{"formula": "Rb2KTlCl4", "sg": "P2/m", "xc": "DFT-PBEsol", "bulk modulus K [GPa]": 19}